At the GGA-PBEsol level, Sb at the [1-210](10-12) STGB in hcp Ru (tilt axis [1-210], boundary plane (10-12)) (solute concentration at the boundary of 1 atom/0.69 nm²) (remark: the same calculation in r2SCAN missed its lab check) shows a segregation energy from a substitutional site in bulk Ru (negative if bound) (most stable site) of -0.42 eV.